DFT results

Task: estimate the r2SCAN result for the (331) facet of Heusler Co2HfGa.
Answer: surface energy per unit area 2.4 J/m2

Q: What does r2SCAN+rVV10 give for the (111) surface of RaB6 (space group Pm-3m)?
A: The surface energy per unit area is 2.0 J/m2.

Q: What does r2SCAN+rVV10 give for the (321) surface of Mg5In4Ga4Se17 (space group I-4)?
A: The surface energy per unit area is 0.6 J/m2.

Q: What does r2SCAN give for the (10-17) facet of rhombohedral Cd4Ta3SbO14 (space group No. 166)?
A: The surface energy per unit area is 1.5 J/m2.

Q: What does r2SCAN give for the (0001) facet of rhombohedral La3Ir2 (space group No. 166)?
A: The surface energy per unit area is 0.3 J/m2.

Q: What does r2SCAN+rVV10 give for the (100) facet of orthorhombic CsB2C4N (space group No. 38)?
A: The surface energy per unit area is 0.3 J/m2.

Task: estimate the r2SCAN result for the (10-12) facet of trigonal Ca23GeSb8(BO3)8 (space group No. 143) (remark: may be polar).
Answer: surface energy per unit area 1.0 J/m2

Q: What does r2SCAN give for the (0001) surface of BiGa2AsO6 (space group R3)?
A: The surface energy per unit area is 0.2 J/m2.